DFT (LDA) run on Ni2Pt2TiSi3 [P2] (remark: doubtful: it includes the strain energy of another functional's geometry) finished: E_f = -0.5 eV per atom
PET-OMat-S+D3(BJ) (machine-learned potential) run on InGa2TeSe2 [P1], I substituting for Se (site 4 of 4), 1 in 12 finished: ΔE_sub = 0.4 eV
DFT-PBEsol run on wurtzite-stannite Ag2HgSnS4 finished: volume per atom = 24 Å³/atom
SCAN run on Ta3V2Pd [Cmmm] finished: density of states within about 0.4 eV of the Fermi energy = 0.949 states/eV per atom
r²SCAN+rVV10 run on ScTiNi [Pnma] finished: volume per atom = 17 Å³/atom
DFT-HSE06 run on Pt5Au(110) [P4/mmm], 3.9 Å thin film finished: calculated bandgap = 0.0 eV
DFT-PBEsol run on La3Pt2Pd2Ge4 [Immm], neutral antisite Pt on the Ge sublattice (Pt_Ge) (3-fold site), supercell size: 33 atoms finished: density of states within about 0.4 eV of the Fermi energy = 0.665 states/eV per atom
DFT-r2SCAN run on TiPtSi2(010) [Pmn21], 11.1 Å thin film finished: surface energy per unit area = 1.6 J/m²
DFT-r2SCAN run on PtPd5As [P4/mmm], Al on the As site (Al_As), substitution level 1/4 finished: ΔE_sub = -0.8 eV
DFT (LDA) run on Bi5SbSe3Te6 [Cm], sheet, 1 layer (remark: doubtful) finished: conduction band minimum below the vacuum level = 4.7 eV
r²SCAN+rVV10+SOC run on Y2IrNi [Fm-3m], Ca on the Y site (Ca_Y), substitution level 1/16 finished: density of states within about 0.4 eV of the Fermi energy = 0.518 states/eV per atom
AM05 run on KBaSb [P63/mmc] finished: min. optical phonon freq. at Γ (imag. as negative) = 60.90 cm⁻¹
HISS run on Hf2Zr2N3 [P-1], S on the N site (S_N) (next to 2 Hf and 4 Zr), substitution level 1/12 finished: density of states within about 0.4 eV of the Fermi energy = 0.315 states/eV per atom
r²SCAN+rVV10 run on LiO3 [Imm2] finished: density of states within about 0.2 eV of the Fermi energy = 0.178 states/eV per atom, mean carrier speed at the Fermi energy = 3.704 10⁵ m/s
DFT-r2SCAN run on Cd2Zn2S3Te(11-20) [R3m], 6.1 Å thin film finished: ionization energy = 5.9 eV
SCAN run on orthorhombic beryllium silicon nitride [Pna21] finished: calculated lowest direct band-gap energy E_dir = 5.951 eV
DFT-PBEsol run on SrRhGeSi2 [I4mm], Ga substituting for Si, 1 in 10 finished: density of states within about 0.4 eV of the Fermi energy = 0.399 states/eV per atom
DFT-r2SCAN run on Ti4GeN3 [P63/mmc], Sn on the Ge site (Sn_Ge), doped with 25% tin finished: density of states within about 0.4 eV of the Fermi energy = 0.460 states/eV per atom
MS0 run on ScRuCoP2 [I-4m2] finished: density of states within about 0.2 eV of the Fermi energy = 0.353 states/eV per atom
DFT-PBEsol run on Rh2Ni3(0001) [R-3m], 10.3 Å thin film finished: total magnetic moment per atom = 0.7 μ_B/atom
r²SCAN+rVV10 run on MoRh3Zn2(110) [P4/mmm], 4.0 Å thin film finished: calculated bandgap = 0.0 eV
DFT-HSE06 run on Sc4HfTiO10 [Cm], neutral antisite Ti on the Sc sublattice (Ti_Sc) (site 2 of 4), supercell size: 48 atoms finished: calculated widest gap in the density of states around E_F = 3.669 eV, calculated HOMO-LUMO gap = 1.303 eV, total magnetic moment per cell = 1 μ_B, largest local spin magnetic moment μ_spin = 0.661 μ_B
DFT-HSE06 run on VNbO4(010) [Pbcn], 11.5 Å thin film finished: conduction band minimum below the vacuum level = 4.1 eV
optB88-vdW run on Ca5Au4Ge(110) [P4/mmm], 5.0 Å thin film (remark: doubtful: it includes the strain energy of another functional's geometry) finished: surface energy per unit area = 0.8 J/m²
DFT (LDA) run on ZnBi2O6(11-20) [P-31m], 8.2 Å thin film finished: conduction band minimum below the vacuum level = 7.3 eV
DFT-HSE06 run on Ca3ScCoO6 [R-3c], Mg substituting for Co, 1 in 4 finished: calculated HOMO-LUMO gap = 1.912 eV, total magnetic moment per cell = 1 μ_B, largest local spin magnetic moment μ_spin = 0.627 μ_B
WC run on Al8As3Sb5 [Pm], neutral Al vacancy (V_Al) (site 4 of 6), supercell size: 64 atoms, reference: pure elements (remark: doubtful: it includes the strain energy of another functional's geometry) finished: ΔE_f = 2.8 eV
DFT-HSE06 run on Ag4Al3(110) [C2/m], 8.3 Å thin film (remark: doubtful) finished: density of states within about 0.2 eV of the Fermi energy = 0.221 states/eV per atom
SOGGA run on Fe3Co4 [R-3m] finished: density of states within about 0.4 eV of the Fermi energy = 0.890 states/eV per atom, near-E_F spin polarization = -61.78 %, largest local spin magnetic moment μ_spin = 2.756 μ_B
DFT-r2SCAN run on RhAl2 [I4/mmm] finished: volume per atom = 14 Å³/atom
HSEsol run on Sn4AsTe2S [P2/m], neutral Sn interstitial, 32-atom cell finished: density of states within about 0.4 eV of the Fermi energy = 0.224 states/eV per atom
DFT (LDA) run on CrZrCN [R3m], (11-20) surface, 4.7 Å film (remark: not the ground state) finished: calculated bandgap = 0.0 eV